Calculated properties

| Crystal | Space group | Case | Theory | DOS at EF per conductor atom [states/(eV atom)] |
|---|---|---|---|---|
| CoSi | P213 | free-standing 1.75 nm thick (100) film, 32 atomic layers, both faces Co/Si-terminated and cut 0.87 Å above the next Co/Si layer, with 5.2 O atoms/nm² adsorbed in an ordered layer on the top face | RPBE on rescaled r²SCAN geometries | 0.425 |